Computed values

formula; symmetry; functional; remark; enthalpy of mixing ΔH_mix from the Fm-3m end members K3CoF6 and Na3CoF6 [meV per atom]
cubic Co1 F6 K2 Na1; F-43m, no. 216; SevenNet-0 (machine-learned potential); doubtful: the cell and its end members may not have kept one structure; 56.19